| crystal | system | functional | remark | result |
|---|---|---|---|---|
| α-cristobalite SiO2(101) with 4.9 single silanols per nm² | N atom (in a molecule with no bond to the surface; bonded to 3 H; accepting an H bond from O, donating an H bond to O) of intact adsorbed NH3, coverage 0.61 per nm² | PBEsol ΔSCF on r2SCAN+rVV10 geometries | its lab check passed, but had no case like this | binding energy E_b of the nitrogen 1s level with respect to the vacuum level of the surface without adsorbates (calibrated to one measured line) 405.80 eV |
| NH2/NH-terminated β-Si3N4(0001) with 6.0 NH2 nm⁻² and 6.0 NH nm⁻² | surface N atom (bonded to 2 H and Si, and to Hf of the adsorbate; donating 2 H bonds to N; level with the adsorbate-free surface's top heavy atom) beside intact adsorbed HfI4, adsorbed at an areal density of 0.67/nm² | PBEsol ΔSCF on r2SCAN+rVV10 geometries | its lab check passed, but had no case like this | binding energy E_b of the nitrogen 1s level with respect to the vacuum level of the surface without adsorbates (calibrated to one measured line) 402.87 eV; N 1s CLS relative to the substrate component 2.32 eV |